Computed values

- ZnMgO2, (010) thin film, approximately 11 Å in thickness, {10-10}-oriented with respect to the parent hexagonal axes: PW91 calculated bandgap energy 1.74 eV
- Zr3Si3N8 [C2]: PBE0@PBE calculated bandgap energy 3.57 eV
- Ru [Fm-3m], (111) surface, 19.6 Å film: optB88-vdW calculated bandgap energy 0.00 eV; vs observed: bulk Ru (hexagonal, P63/mmc): band gap = 0 eV (a metal, no gap)
- Ga2Zr3 (100) [P4/mbm], 10.9 Å thin film: GGA-PBE calculated bandgap energy 0.00 eV
- PtSeTe (010) [Cm], 3.9 Å thin film: rev-vdW-DF2 calculated bandgap energy 0.00 eV
- Sn4Ni3 [C2/m]: PW91 calculated bandgap energy 0.00 eV; vs observed: band gap = 0 eV (metallic, no gap)
- InScO3 [R32]: GGA-PBEsol calculated bandgap energy 2.84 eV
- monteponite (CdO): HSE (remark: doubtful: the step to a band edge, which was taken from another method's bands, may not hold here) calculated bandgap energy 0.77 eV; vs observed: optical gap = 2.29 eV (polycrystal, direct, Burstein-shifted, electron concentration 0.9 to 1.6e20 cm-3, photocurrent quantum yield spectra)
- α-MgH2 [P42/mnm]: HSE06@PBE calculated bandgap energy 4.80 eV
- fluorite-type Al2Cu [Fm-3m], (111) surface, 13.2 Å film: WC calculated bandgap energy 0.00 eV; vs observed: bulk Al2Cu (Al2Cu type, I4/mcm): band gap = 0 eV (a metal, no gap)
- NiCoAs2 [Pmma]: LDA calculated bandgap energy 0.00 eV
- Sn2CSi9 [P3]: HSE06@PBE calculated bandgap energy 0.61 eV